Simulation summary

Calculations on a nanosheet of SnGeS4 [P2/m] (2 layers thick) with PBE+D3(BJ) yield a reciprocal of the direction-averaged inverse hole effective mass of 0.507 m_0.